First-principles data

Y$_{3}$CoO$_{6}$ in Cmc2$_{1}$, #36, (100) surface plane, terminated by a half layer of O, with Y, a half layer of O and YCoO$_{2}$ beneath | r2SCAN+U | sphere-integrated magnetic moment of the topmost cobalt atoms: 2.84 Bohr magnetons
diamond cubic elemental silicon in Fd$\bar{3}$m, #227, complex of tellurium at a substitutional site and gold at a substitutional site | DFT-HSE06 (remark: another spin is within 0.1 eV) | total magnetic moment in charge state +1: 2 Bohr magnetons